Calculated properties

cubic Rb3SbSe4 (space group No. 217) | hybrid DFT (HSE06) | theoretical band gap 2.6 eV
MoAs2O7 (space group P21/c) | hybrid DFT (HSE06) | theoretical band gap 3.8 eV
monoclinic Hf3Ca2O8 (space group No. 12) | GW (G0W0@r²SCAN) | theoretical band gap 6.6 eV
cubic Ti4Cu3YO12 (space group No. 204) | hybrid DFT (HSE06) | theoretical band gap 0.0 eV
monoclinic CoSCl (space group No. 12) | hybrid DFT (HSE06) | theoretical band gap 2.4 eV
monoclinic C4H6N6O3 (space group No. 15) | hybrid DFT (HSE06) | theoretical band gap 3.5 eV
TlPaBr6 (space group R-3) | r²SCAN+rVV10 | theoretical band gap 2.0 eV
Cs3Rb4NaBr8 (space group R-3m) | hybrid DFT (HSE06) | theoretical band gap 5.3 eV